DFT results

- TaNb5 in F-43m: optB88-vdW N(E) within ~0.4 eV of E_F 1.012 states/eV per atom, mixing energy relative to Nb and Ta in the Fd-3m structure -10.46 meV/atom
- Sc-Pt-In compound Sc₃Pt₄In in R-3m, rhombohedral, neutral indium-site vacancy (V_{In}), calculated in a cell of 32 atoms: HSE12 N(E) within ~0.4 eV of E_F 0.394 states/eV per atom
- La2Fe2GeSi in P4mm: SOGGA N(E) within ~0.4 eV of E_F 0.931 states/eV per atom
- Ta-W-Al compound Ta₂W₃Al₆ in Amm2, orthorhombic: r²SCAN N(E) within ~0.4 eV of E_F 0.443 states/eV per atom
- Ti-Ag-Cu-Al compound TiAgCuAl₉ in P4mm, tetragonal, tin replacing aluminum (Sn_{Al}) (next to 8 Al, 2 Cu and 2 Ti), 1/36 substitution: AM05 N(E) within ~0.4 eV of E_F 0.382 states/eV per atom
- MgCoZn11 in P-1: v2-sregTM N(E) within ~0.4 eV of E_F 0.349 states/eV per atom
- Mn5Si3-type Y₅Si₃, beryllium replacing silicon (Be_{Si}), 1/18 substitution: HSE06 N(E) within ~0.4 eV of E_F 0.447 states/eV per atom
- strontium copper oxide (SrCu₃O₄) in Pm-3n, cubic, neutral oxygen-site vacancy (V_{O}), calculated in a cell of 32 atoms: PBEsol N(E) within ~0.4 eV of E_F 0.414 states/eV per atom
- HfNb₂Si₂C₅ in Cm, monoclinic: HSE06 N(E) within ~0.4 eV of E_F 0.249 states/eV per atom
- TiRh6Al5 in Cmmm, neutral Al vacancy (site 3 of 3), 36-atom cell: PBEsol N(E) within ~0.4 eV of E_F 0.320 states/eV per atom
- lanthanum nickel silicide (LaNi₂Si₂) in P4/nmm, tetragonal, neutral lanthanum-site vacancy (V_{La}), calculated in a cell of 30 atoms: HSE06 N(E) within ~0.4 eV of E_F 0.425 states/eV per atom
- Mo-Ni compound MoNi₇ in Fm-3m, cubic, neutral molybdenum-site vacancy (V_{Mo}), calculated in a cell of 32 atoms: PBEsol N(E) within ~0.4 eV of E_F 1.415 states/eV per atom, near-E_F spin polarization -30.07 %, total magnetization of the cell 9.474 μ_B, maximum site-projected spin moment 0.765 μ_B